Simulation summary

Ti2TaC (space group P2_1/m), without spin polarization by DFT (r2SCAN) => crystal density 8.17 g/cm^3, cohesive energy E_c 6.73 eV/atom, electronic density of states at the Fermi level N(E_F) 0.601 per eV per atom
ScFeRu2 (space group Fm-3m) by DFT (r2SCAN) => magnetic moment 0.00 μB per atom
ReN2 (space group C2/m) by DFT (r2SCAN) => bulk modulus K 395 GPa
RbKAgO(NO3) (space group Pca2_1) by DFT (r2SCAN) => magnetic moment 0.00 μB per atom
NaCaAuHgAs2 (space group P2_1/m) by DFT (r2SCAN) => bulk modulus K 39 GPa
VCrMn4Co6B6 (space group Amm2) by DFT (r2SCAN) => bulk modulus K 234 GPa
delta-VN by DFT (r2SCAN) => max. atomic moment 1.05 μB, saturation magnetization 0.00 T, spin polarization ratio at the Fermi energy (absolute value) 0.00 %, energy gain of the FM state over the most stable alternative spin configuration -141 meV per magnetic atom
Ga2WN4 (space group R-3) by r²SCAN+rVV10 => calculated bandgap energy 2.63 eV
CsCe(BO3)F2 (space group P-1) by r²SCAN+rVV10 => bulk modulus K 32 GPa
defect stannite ZnIn2Se4 (space group I-42m) by r²SCAN+rVV10 => heat of formation -0.74 eV/atom
NiPtS2 (space group P4_2/m) by r²SCAN+rVV10 => heat of formation -0.49 eV/atom
NaSrAuHgAs2 (space group P2_1/m) by r²SCAN+rVV10 => mean atomic volume 23.8 Å^3/atom
GeV2Se5 (space group P-1) by r²SCAN+rVV10 => calculated bandgap energy 0.00 eV
Ca5CAs2 (space group P2_1/c) by DFT (r2SCAN) => heat of formation -0.89 eV/atom
ThCo2 (space group P4_332) by DFT (r2SCAN) => shear modulus 15 GPa, Young's modulus E 43 GPa
YIrO4 (space group P2_1/c) by hybrid DFT (HSE06) => calculated minimum direct band gap 1.30 eV